Calculated properties

wurtzite ZnO, vacancy on the Zn sublattice (VZn), charge 0, spin 1, about Cs symmetry, nucleus: O with 3 Zn at 1.89 to 1.90 Å, 3.52 Å from the atom with the most spin by DD-PBE0 on HSE06 geometries => isotropic hyperfine parameter a for ¹⁷O -2.70 MHz, b(¹⁷O) in A∥ = a + 2b -2.81 MHz, ¹⁷O quadrupolar coupling constant CQ 3.36 MHz, Voronoi spin population of the atom 0.038 electrons
cation-codoped polar orthorhombic ZrO₂ containing Lu (12.5% of cation sites) and Nb (12.5% of cation sites), fully relaxed, single Zr₂₄Lu₄Nb₄O₆₄ SQS by HSE => orientationally averaged static dielectric constant, clamped cell 27.1, static dielectric constant along the long a axis at fixed strain 22.1, static relative permittivity εr along the b axis at constant strain 29.4, static dielectric constant parallel to the polarization axis c at constant strain 29.7
I adsorbed on clean Cu(110), coverage 11.2 nm⁻², 0.72 nm² surface cell by r2SCAN+rVV10 (remark: a rebuilt layer, which a real surface needn't reach) => ⟨q_Bader⟩ before modification, lifted surface Cu bonded to 3 added I 0.00 e, average Bader atomic charge after the modification, for lifted surface Cu bonded to 3 of the added I 0.37 e, avg. d(Cu–Cu) of intact backbonds before modification (lifted surface Cu bound to 3 added I) 2.518 Å, bond length d_avg after modification (unbroken backbonds to Cu neighbors, lifted surface Cu coordinated to 3 added I) 2.519 Å
Ir(CH₂CHCH₂)(CO)(a) → Ir(CO)(a) + CH₂CHCH₂(a), IrAl(110), Al/Ir termination by harmonic transition-state theory on rev-vdW-DF2 (remark: this method missed its lab check on barriers) => log10 of the rate constant of the forward reaction in s⁻¹ at 200 °C 0.2, log10 of the rate constant of the forward reaction in s⁻¹ at 300 °C 2.3, log10 of the rate constant of the forward reaction in s⁻¹ at 400 °C 3.8, common logarithm of the rate constant of the back reaction in s⁻¹ per site, at 300 °C and unit coverages 5.9